Simulation summary

Task: estimate the HSE06 on r2SCAN geometries result for gallium interstitial at the Lomer edge dislocation in cubic Si (Fd-3m) (Burgers vector 1/2⟨110⟩, line along ⟨110⟩, glide plane (001), core structure: 5/7 ring, one defect per 15.4 Å of line) (remark: not checked against measurements; the crystal between the cell's cores is strongly sheared).
Answer: stable q (core site, EF − EV = Eg/2) 1 e, ground-state charge of the defect in bulk material away from the dislocation, EF at the middle of the band gap 1 e and core-site defect level (+1/-1) above bulk Ev 0.71 eV

Q: What does HSE06 on r2SCAN geometries give for Be_i at the 30° P-core Shockley partial in cubic InP (F-43m) (Burgers vector 1/6⟨112⟩, line along ⟨110⟩, glide plane (111), core structure: glide set, with its core atoms paired along the line, one defect per 16.7 Å of line) (remark: not checked against measurements)?
A: The stable q (core site, EF − EV = Eg/2) is 0.00 e and the ground-state charge of the defect in bulk material away from the dislocation, EF at the middle of the band gap is 2 e.